Computed values

1. Cs₅CuO₂Te (P4/mmm, no. 123): LAK (remark: doubtful: it includes the strain energy of another functional's geometry) enthalpy of formation -1.23 eV per atom
2. V₄CN (P-3m1, no. 164): HSE06 calculated bandgap 0.00 eV
3. Ga₂AlSb₃ (I-4m2, no. 119), under uniaxial strain of +2.4% in the [100] direction: OFR2 strain energy per atom 4.920 meV/atom, uniaxial stress (tension positive) 1.948 GPa
4. BaAlZn₂Ga₂ (P-3m1, no. 164): HSE06 enthalpy of formation -0.22 eV per atom